Simulation summary

r2SCAN+D3 gives NaCl-type LaS (remark: the same as its TO mode, since it is a metal in this method) a zone-centre longitudinal optic mode frequency of 265 cm-1.
r2SCAN meta-GGA predicts that K4Nb6O17 [Pna21] (remark: the highest of several in any direction) has a zone-centre longitudinal optic mode frequency of 937 cm-1.
DFT-LDA gives cubic SiP2O7 [Pa-3] (remark: the highest of several) a zone-centre longitudinal optic mode frequency of 1343 cm-1.
revPBE predicts that pyrochlore La2Hf2O7 [Fd-3m] (remark: the highest of several) has a zone-centre longitudinal optic mode frequency of 610 cm-1.
revPBE predicts that rocksalt EuTe (remark: the same as its TO mode, since it is a metal in this method) has a zone-centre longitudinal optic mode frequency of 101 cm-1. Measurements on EuTe (phase not stated) find a zone-centre LO phonon of 145 cm⁻¹ (1.8 K, resonant Raman scattering).
DFT (PBE) predicts that InTe [Fm-3m] (remark: the same as its TO mode, since it is a metal in this method) has a zone-centre longitudinal optic mode frequency of 77.0 cm-1.
DFT (PBEsol) predicts that scheelite-type PbMoO4 (remark: the highest of several in any direction) has a zone-centre longitudinal optic mode frequency of 877 cm-1.
BLYP predicts that spinel ZnCr2S4 (remark: the highest of several) has a zone-centre longitudinal optic mode frequency of 350 cm-1.
B3LYP predicts that monazite-type LaVO4 (remark: the highest of several in any direction) has a zone-centre longitudinal optic mode frequency of 946 cm-1.
DFT (PBE) predicts that EuF2 [Fm-3m] (remark: the same as its TO mode, since it is a metal in this method) has a zone-centre longitudinal optic mode frequency of 159 cm-1. In experiments on it, the zone-centre LO phonon is 347 cm⁻¹ (fluorite, 298 K).
r2SCAN+D3 gives tetragonal Na3SbS4 [P-421c] (remark: the highest of several in any direction) a zone-centre longitudinal optic mode frequency of 406 cm-1.
r2SCAN+D4 predicts that chalcopyrite CuGaS2 (remark: the highest of several in any direction) has a zone-centre longitudinal optic mode frequency of 396 cm-1.
DFT-LDA predicts that wolframite-type MgWO4 [P2/c] (remark: the highest of several in any direction) has a zone-centre longitudinal optic mode frequency of 920 cm-1.
revPBE+D3 predicts that orthoferrite YFeO3 (remark: the highest of several in any direction) has a zone-centre longitudinal optic mode frequency of 562 cm-1.
DFT (PBE) predicts that tetragonal BiOBr [P4/nmm] (remark: it relaxed far from the starting structure; the highest of several in any direction) has a zone-centre longitudinal optic mode frequency of 493 cm-1.
PBE0 gives elpasolite Cs2NaFeCl6 (remark: the highest of several) a zone-centre longitudinal optic mode frequency of 293 cm-1.
r2SCAN+U predicts that NiWO4 [P2/c] (remark: the highest of several in any direction; with HSE06's ε∞) has a zone-centre longitudinal optic mode frequency of 902 cm-1.
HSE06+D3 predicts that Ca12Al14O33 [I-4] (remark: the highest of several in any direction) has a zone-centre longitudinal optic mode frequency of 956 cm-1.
r2SCAN0 gives delafossite CuGaO2 [R-3m] (remark: the highest of several in any direction) a zone-centre longitudinal optic mode frequency of 792 cm-1.
RPBE predicts that NdGaO3 [Pnma] (remark: the highest of several in any direction) has a zone-centre longitudinal optic mode frequency of 579 cm-1.
B3LYP gives orthorhombic TbMnO3 (remark: the highest of several in any direction) a zone-centre longitudinal optic mode frequency of 704 cm-1.
PBE0 gives chalcopyrite-type ZnGeP2 (remark: the highest of several in any direction) a zone-centre longitudinal optic mode frequency of 415 cm-1.
B3LYP gives rutile ZnF2 (remark: the highest of several in any direction) a zone-centre longitudinal optic mode frequency of 483 cm-1.
BLYP predicts that rock-salt EuS [Fm-3m] (remark: the same as its TO mode, since it is a metal in this method) has a zone-centre longitudinal optic mode frequency of 170 cm-1. Experiment gives it a zone-centre LO phonon of 278 cm⁻¹ (cubic, 2 K, IR measurement).
DFT (PBE) predicts that zincite (ZnO) (remark: the highest of several in any direction) has a zone-centre longitudinal optic mode frequency of 519 cm-1. As measured, it has a zone-centre LO phonon of 72 meV (approximate).
r2SCAN+U gives perovskite YTiO3 (remark: the highest of several in any direction; with HSE06's ε∞) a zone-centre longitudinal optic mode frequency of 698 cm-1.
revPBE+D3 gives monoclinic ZnWO4 (remark: the highest of several in any direction) a zone-centre longitudinal optic mode frequency of 872 cm-1.
revPBE gives beta-K2SO4 (remark: the highest of several in any direction) a zone-centre longitudinal optic mode frequency of 1120 cm-1.
r2SCAN+D4 predicts that LiV3O8 [P21/m] (remark: the highest of several in any direction) has a zone-centre longitudinal optic mode frequency of 1069 cm-1.
DFT-LDA predicts that chalcostibite CuSbS2 [Pnma] (remark: the highest of several in any direction) has a zone-centre longitudinal optic mode frequency of 354 cm-1.
DFT-LDA gives zircon-type NdVO4 (remark: the highest of several in any direction) a zone-centre longitudinal optic mode frequency of 961 cm-1.
PBE0 predicts that calcite-type FeBO3 (remark: the highest of several in any direction) has a zone-centre longitudinal optic mode frequency of 1396 cm-1.